DFT results

compound & space group & system & method & result \\
\hline
triclinic C14H16Cl2N2O6 & No. 2 & biaxial ε_∥ = -2.4%, (100) plane & r2SCAN+D3(BJ) & distance from carbon to the furthest atom in its first coordination sphere 1.516 Å \\
triclinic C6H12O6Re2S2 & No. 2 & pressure: 2 GPa & r2SCAN+rVV10 & distance from carbon to the furthest atom in its first coordination sphere 1.096 Å \\
C32H16O6 & P21/c & at 2 GPa & r2SCAN+D3(BJ) & distance from carbon to the furthest atom in its first coordination sphere 1.468 Å \\
monoclinic Ti2Ta2Nb2C3 & No. 12 & -1.5% strain applied along the [100] axis & r²SCAN & distance from carbon to the furthest atom in its first coordination sphere 2.198 Å; average lateral strain 0.582 % \\